Simulation summary

We ran r²SCAN on Cu₅Te₂S₂ (space group #12) and found that its interband part of Im ε(ω) at a photon energy of 3 eV is 4.0 and its interband part of Im ε(ω) at a photon energy of 5 eV is 9.6. When SmZn3P3 (space group P63/mmc) is calculated with r2SCAN shifted to the HSE06 gap, the long-wavelength index of refraction is 3.38, the high-frequency dielectric constant is 11.4, the real refractive index (589 nm) is 4.38, the long-wavelength refractive-index anisotropy is 0.057, the birefringence Δn at 589 nm is 0.697 and the absorption threshold for vertical transitions at α = 1 μm⁻¹ is 1.97 eV. When YMgBi₂ (space group #129) is calculated with r2SCAN+rVV10, the ΔE_f is -0.59 eV per atom. We ran r2SCAN+rVV10 on palladium ditelluride (PdTe₂) (space group #58) and found that its ΔE_f is -0.29 eV per atom. Experimentally, PdTe2 (P-3m1) has a formation enthalpy of -75.75 kJ/mol, or -0.2617 eV/atom (298.15 K, solution calorimetry). When the 119Sn Mössbauer resonance in LaRuSn₂ (space group #11) is calculated with r²SCAN, the average isomer shift relative to CaSnO₃ or SnO₂ is 1.81 mm/s. We ran r²SCAN on Na₂CaIrO₄ (space group #10) and found that its net spin moment is 0.00 Bohr magnetons per atom. We ran r²SCAN on Ti₂PtAl (space group #71) and found that its 400–700 nm absorption cross section per volume of a sphere in water in the small-particle limit is 15 μm²/μm³ and its 700–1350 nm absorption cross section per volume of a sphere in water in the small-particle limit is 6.6 μm²/μm³. We ran r2SCAN+rVV10 shifted to the HSE06 gap on C₆H₆CdN₄ (space group #2) and found that its absorption threshold for vertical transitions at α = 1 μm⁻¹ is 5.83 eV, its theoretical E_onset − E_g is 0.18 eV, its absorption threshold for vertical transitions at α = 10 μm⁻¹ is 5.97 eV, its linear absorption coefficient (direct transitions, 589 nm) is 0.00 per μm and its photovoltaic efficiency limit of a 0.5 μm film from direct optical transitions is 0.0 %. We ran r²SCAN on La₂Pd₃PtAs₄ (space group #115) and found that its density of states at the Fermi level with spin-orbit coupling is 0.33 per eV per atom. When Sn3SbF9 (space group Pbcm) is calculated with r²SCAN, the number of electrons in occupied 5p states per Sb atom is 1.2, the normalized first moment of the occupied Sb 5p projected density of states about the VBM is -4.38 eV, the number of electrons in occupied 2p states per F atom is 5.6 and the normalized first moment of the occupied F 2p projected density of states about the VBM is -4.05 eV. When C₄H₁₂O₃Si (space group #14) is calculated with r2SCAN+rVV10, the number of electrons in occupied 1s states per H atom is 0.7, the normalized first moment of the occupied H 1s projected density of states about the VBM is -5.27 eV, the number of electrons in occupied 3p states per Si atom is 1.9, the normalized first moment of the occupied Si 3p projected density of states about the VBM is -3.54 eV, the number of electrons in occupied 2p states per C atom is 3.2 and the normalized first moment of the occupied C 2p projected density of states about the VBM is -3.71 eV. We ran r²SCAN on TiAl3C3 (space group P63/mmc) and found that its titanium 3d density of states at the Fermi energy per eV per titanium atom is 1.04, its aluminum 3p density of states at the Fermi energy per eV per aluminum atom is 0.021 and its carbon 2p density of states at the Fermi energy per eV per carbon atom is 0.075. We ran r²SCAN on Mg₃Mn₂Ga (space group #227) and found that its ΔE_f is -0.13 eV per atom. We ran r²SCAN on Hf₆CoAs₂ (space group #189) and found that its N(E_F) is 0.53 per eV per atom. We ran r²SCAN on Ca₂YRhO₆ (space group #14) and found that its avg. Bader vol. (Ca) is 11.8 Å3, its avg. Bader vol. (Y) is 11.9 Å3, its avg. Bader vol. (Rh) is 10.1 Å3 and its avg. Bader vol. (O) is 13.5 Å3. When BiAsTeSe2 (space group R3m) is calculated with r2SCAN+rVV10, the hole eff. mass (ab plane) is 0.32 m0 and the hole effective mass along c is 0.33 m0.